clean TiO2(110) (rutile), etch step Br2(g) → Br (on 1 O) + Br (on 1 Ti) (Br2 breaking its Br-Br bond), 1.15 nm² cell; transition-state theory on ωB97M-V//r2SCAN+rVV10 (remark: not checked against measurements; sensitive to the slab's thickness); log10 of the reaction rate per free site (s⁻¹) from the gas at 1 Torr and 250 °C -2.5; log10 of the reaction rate per free site (s⁻¹) from the gas at 1 Torr and 600 °C -0.7; log10 k (k in s⁻¹) at 25 °C, starting from the adsorbed state -6.3; log10 k (k in s⁻¹) at 250 °C, starting from the adsorbed state 1.6; log10 k (k in s⁻¹) at 600 °C, starting from the adsorbed state 5.8